Simulation summary

[MEAM (force field)] tetragonal intermetallic CoCu3(110) in P4/mmm, 5.2 Å film: surface energy per unit area = 1.5 J m-2
[LDA] triclinic YTaBr7Cl in P1 (remark: doubtful: it includes the strain energy of another functional's geometry): formation enthalpy = -1.7 eV atom⁻¹
[MACE-MPA-0 (machine-learned potential)] LaZn3O4 in P-43m: formation enthalpy = -1.9 eV atom⁻¹
[rSCAN] monoclinic AlInB4N6 in Cm (remark: doubtful: it includes the strain energy of another functional's geometry): energy of mixing ΔE_mix (reference states: AlB2N3 and InB2N3, both in space group Cm) = 22.80 meV per atom
[SevenNet-0 (machine-learned potential)] Ag2Cu3Al5 in C2/m: atomic volume = 16 Å3/atom
[PBEsol] orthorhombic InGa2P2As(100) in Imm2, 6.1 Å film: electron affinity = 4.7 eV
[LDA] ZrSiC2 in R3m, (11-20) surface, 6.6 Å film: electron affinity = 3.2 eV
[PBEsol] orthorhombic intermetallic Mg2Bi(010) in Amm2, 5.3 Å film: average nearest-neighbor distance ⟨d_NN⟩ = 3.017 Å, geometric slab thickness excluding atomic radii = 3.495 Å, shortest interatomic distance = 2.961 Å
[PBEsol] orthorhombic scandium tantalum boride (ScTaB4) in Pmmm, neutral B vacancy (V_B) (site 2 of 2), 24-atom cell, from the pure elements: formation energy = 3.3 eV
[PBE] trigonal Si3Ge2Sn(11-20) in P3m1, 8.1 Å film, hydrogen-capped: electron affinity = 3.4 eV
[BLYP] monoclinic Al3As2Sb in Cm, neutral Sb-on-Al antisite defect (Sb_Al) (next to 3 As and 1 Sb), 30-atom cell, from the pure elements (remark: doubtful: it includes the strain energy of another functional's geometry): formation energy = 2.9 eV
[RPBE] In2BAs3 in Imm2, (100) surface, 7.8 Å film: ionization energy = 4.6 eV
[HSE06@PBE] rubidium gallium fluoride (RbGaF4), (100) surface slab, about 7 Å thick (on the ordered crystal's own axes), with Br for the outermost F: calculated minimum direct energy gap = 5.492 eV
[PBEsol] α-GeTe(11-20) in R3m, 10.4 Å film: calculated band gap = 0.5 eV; vs experiment: bulk GeTe (R3m): optical gap = 0.8 eV (crystalline, approximate absorption edge, probably Burstein-shifted above the true gap)
[PBE+D3(BJ)] trigonal Zr2Pt3S3Se7 in P3m1: DOS within ~0.4 eV of E_F = 0.175 states/eV per atom
[r²SCAN+D3(BJ)] monoclinic ordered MoS1.5Te0.5 in Cm: a-axis length = 26.56 Å, b = 3.257 Å, c lattice constant = 5.608 Å, theoretical density = 5.812 g/cm³, average nearest-neighbor distance ⟨d_NN⟩ = 2.451 Å, cell angle beta (conventional cell) = 101.7 °
[r²SCAN] CoNiGeSi in Pmn21, (010) surface, 15.8 Å film: DOS within ~0.2 eV of E_F = 0.598 states/eV per atom
[optB88-vdW] ordered PtGe0.5Si0.5, (001) surface slab, about 7 Å thick (on the ordered crystal's own axes): DOS within ~0.2 eV of E_F = 0.363 states/eV per atom
[PET-OMat-S (machine-learned potential)] trigonal barium strontium platinum arsenide (BaSrPt2As2) in P-3m1, Lu on the Ba site (Lu_Ba), 1 in 4: substitution energy E_sub = 0.3 eV
[PET-OMat-S (machine-learned potential)] trigonal intermetallic CoCuSn2 in P-3m1: atomic volume = 18 Å3/atom
[SCAN] trigonal intermetallic Pt2CuAl6 in P-3m1, neutral Pt-on-Al antisite defect (Pt_Al) (next to 6 Al, 3 Cu and 1 Pt), 36-atom cell: DOS within ~0.4 eV of E_F = 0.345 states/eV per atom
[LAK] monoclinic PbSi4Ge5 in Cm, neutral Pb-on-Si antisite defect (Pb_Si) (site 4 of 4), 30-atom cell: DOS within ~0.4 eV of E_F = 0.099 states/eV per atom
[PBEsol] rhombohedral intermetallic Au2In3Sn in R-3m: DOS within ~0.4 eV of E_F = 0.330 states/eV per atom
[PBE] B20 NiSi: formation enthalpy = -0.4 eV atom⁻¹; vs experiment: NiSi (Pnma): formation enthalpy = -20.5 kcal/mol (298 K)